Simulation summary

aqueous conversion of [Ni(C2H3O2)3(H2O)3]⁻ (octahedral, triplet, ligand bound by 3 carboxyl O) to [Ni(C2H3O2)3(H2O)]⁻ (octahedral, triplet, ligand bound by 5 carboxyl O), balanced by liquid water; ligand, in any protonation state: acetate by PBE0-D3(BJ)/SMD//B3LYP-D4 with no outer waters (remark: not checked against measurements) → ΔG⦵ at 25 °C -4.0 kJ mol⁻¹
the aqueous conversion of [Fe(C6H5O2)(H2O)4]⁺ (octahedral, quintet, ligand bound by 1 phenolic O and 1 phenolic OH, protonated at coordinated phenolic O) to [Fe(C6H5O2)(H2O)3]⁺ (trigonal bipyramidal, quintet, ligand bound by 1 phenolic O and 1 phenolic OH, protonated at coordinated phenolic O), balanced by liquid water; ligand, in any protonation state: catecholate by r2SCAN-D4/SMD//B3LYP-D4 with no outer waters (remark: not checked against measurements) → ΔG⦵ at 25 °C 13.2 kJ mol⁻¹